Simulation summary

CoB2O4 (cobalt metaborate) (C2/c, monoclinic); r²SCAN+U; square root of the per-axis mean-square displacement (MSD) of Co at 0 K 0.040 angstrom; square root of the per-axis mean-square displacement (MSD) of B at 0 K 0.049 angstrom; square root of the per-axis mean-square displacement (MSD) of O at 0 K 0.048 angstrom
La2BiInO7 (Imma, orthorhombic); DFT-r2SCAN; square root of the per-axis mean-square displacement (MSD) of La at 0 K 0.034 angstrom; square root of the per-axis mean-square displacement (MSD) of Bi at 0 K 0.026 angstrom; square root of the per-axis mean-square displacement (MSD) of In at 0 K 0.032 angstrom; square root of the per-axis mean-square displacement (MSD) of O at 0 K 0.058 angstrom
TbMn2Si2 (I4/mmm, tetragonal); DFT-r2SCAN; square root of the per-axis mean-square displacement (MSD) of Tb at 0 K 0.033 angstrom; square root of the per-axis mean-square displacement (MSD) of Mn at 0 K 0.042 angstrom; square root of the per-axis mean-square displacement (MSD) of Si at 0 K 0.048 angstrom
GdBiO4 (P21/c, monoclinic); DFT-r2SCAN; square root of the per-axis mean-square displacement (MSD) of Gd at 0 K 0.032 angstrom; square root of the per-axis mean-square displacement (MSD) of Bi at 0 K 0.026 angstrom; square root of the per-axis mean-square displacement (MSD) of O at 0 K 0.058 angstrom
BiSb2Te3 (P-3m1); r²SCAN+rVV10; square root of the per-axis mean-square displacement (MSD) of Bi at 0 K 0.039 angstrom; square root of the per-axis mean-square displacement (MSD) of Sb at 0 K 0.044 angstrom; square root of the per-axis mean-square displacement (MSD) of Te at 0 K 0.041 angstrom
TlIO3 (R3m); DFT-r2SCAN; square root of the per-axis mean-square displacement (MSD) of Tl at 0 K 0.049 angstrom; square root of the per-axis mean-square displacement (MSD) of I at 0 K 0.038 angstrom; square root of the per-axis mean-square displacement (MSD) of O at 0 K 0.081 angstrom
YMnTe3 (P21/m, monoclinic); r²SCAN+rVV10; square root of the per-axis mean-square displacement (MSD) of Y at 0 K 0.043 angstrom; square root of the per-axis mean-square displacement (MSD) of Mn at 0 K 0.050 angstrom; square root of the per-axis mean-square displacement (MSD) of Te at 0 K 0.041 angstrom
SrZr4(PO4)6 (R-3); DFT-r2SCAN; square root of the per-axis mean-square displacement (MSD) of Sr at 0 K 0.057 angstrom; square root of the per-axis mean-square displacement (MSD) of Zr at 0 K 0.034 angstrom; square root of the per-axis mean-square displacement (MSD) of P at 0 K 0.040 angstrom; square root of the per-axis mean-square displacement (MSD) of O at 0 K 0.063 angstrom
HfFeGe (P-62m, hexagonal); DFT-r2SCAN; square root of the per-axis mean-square displacement (MSD) of Hf at 0 K 0.030 angstrom; square root of the per-axis mean-square displacement (MSD) of Fe at 0 K 0.042 angstrom; square root of the per-axis mean-square displacement (MSD) of Ge at 0 K 0.036 angstrom
Ba3Ho2Cu2PtO10 (C2/m, monoclinic); DFT-r2SCAN; square root of the per-axis mean-square displacement (MSD) of Ba at 0 K 0.037 angstrom; square root of the per-axis mean-square displacement (MSD) of Ho at 0 K 0.030 angstrom; square root of the per-axis mean-square displacement (MSD) of Cu at 0 K 0.039 angstrom; square root of the per-axis mean-square displacement (MSD) of Pt at 0 K 0.026 angstrom; square root of the per-axis mean-square displacement (MSD) of O at 0 K 0.058 angstrom
BaCaSi (P4/nmm, tetragonal); DFT-r2SCAN; square root of the per-axis mean-square displacement (MSD) of Ba at 0 K 0.048 angstrom; square root of the per-axis mean-square displacement (MSD) of Ca at 0 K 0.054 angstrom; square root of the per-axis mean-square displacement (MSD) of Si at 0 K 0.060 angstrom
Sr2CaRhO6 (P21/c, monoclinic); DFT-r2SCAN; square root of the per-axis mean-square displacement (MSD) of Sr at 0 K 0.043 angstrom; square root of the per-axis mean-square displacement (MSD) of Ca at 0 K 0.044 angstrom; square root of the per-axis mean-square displacement (MSD) of Rh at 0 K 0.030 angstrom; square root of the per-axis mean-square displacement (MSD) of O at 0 K 0.061 angstrom
FrGeCl3 (R3m, rhombohedral); r²SCAN+rVV10; square root of the per-axis mean-square displacement (MSD) of Fr at 0 K 0.049 angstrom; square root of the per-axis mean-square displacement (MSD) of Ge at 0 K 0.049 angstrom; square root of the per-axis mean-square displacement (MSD) of Cl at 0 K 0.072 angstrom
SrAs (P-62m, hexagonal); r²SCAN+rVV10; square root of the per-axis mean-square displacement (MSD) of Sr at 0 K 0.043 angstrom; square root of the per-axis mean-square displacement (MSD) of As at 0 K 0.045 angstrom
Ba2AuScO4 (P4/mmm, tetragonal); DFT-r2SCAN; square root of the per-axis mean-square displacement (MSD) of Ba at 0 K 0.037 angstrom; square root of the per-axis mean-square displacement (MSD) of Au at 0 K 0.035 angstrom; square root of the per-axis mean-square displacement (MSD) of Sc at 0 K 0.040 angstrom; square root of the per-axis mean-square displacement (MSD) of O at 0 K 0.064 angstrom
Na5ErMo4O16 (I41/a, tetragonal); DFT-r2SCAN; square root of the per-axis mean-square displacement (MSD) of Na at 0 K 0.067 angstrom; square root of the per-axis mean-square displacement (MSD) of Er at 0 K 0.032 angstrom; square root of the per-axis mean-square displacement (MSD) of Mo at 0 K 0.037 angstrom; square root of the per-axis mean-square displacement (MSD) of O at 0 K 0.063 angstrom